Computed values

Bi2MnHfS6 (C2/m) / r2SCAN+rVV10 / E<sub>form</sub>: -1.0 eV per atom
TaN2 (C2/m), no spin / r2SCAN / E<sub>form</sub>: -1.0 eV per atom
triclinic CrSiTeO<sub>7</sub> (P1, triclinic) / r2SCAN+rVV10 / E<sub>form</sub>: -1.9 eV per atom
rhombohedral lithium hexafluoroarsenate(V) (LiAsF<sub>6</sub>) (R-3, rhombohedral) / r2SCAN+rVV10 / E<sub>form</sub>: -2.6 eV per atom
monoclinic Re<sub>5</sub>V<sub>5</sub>O<sub>24</sub> (C2, monoclinic) / HSE06 / E<sub>form</sub>: -1.9 eV per atom
triclinic In<sub>2</sub>B (P-1, triclinic) / PBEsol / E<sub>form</sub>: 0.1 eV per atom
tetragonal Ga<sub>4</sub>Fe<sub>4</sub>MnCd<sub>3</sub>S<sub>16</sub> (P-42m, tetragonal) / HSE06 / E<sub>form</sub>: -0.7 eV per atom
rhombohedral Mg<sub>3</sub>B<sub>2</sub>N<sub>4</sub> (R-3m, rhombohedral) / r2SCAN / E<sub>form</sub>: -1.0 eV per atom
orthorhombic BeHgSe<sub>2</sub> (Pna2<sub>1</sub>, orthorhombic) / r2SCAN+rVV10 / E<sub>form</sub>: -0.6 eV per atom
triclinic RuAl<sub>2</sub>O<sub>5</sub> (P-1, triclinic) / r2SCAN / E<sub>form</sub>: -2.4 eV per atom
Be2GeON2 (Cmc21) / r2SCAN / E<sub>form</sub>: -1.5 eV per atom
CrRu2Rh2 (Cmcm) / r2SCAN / E<sub>form</sub>: -0.1 eV per atom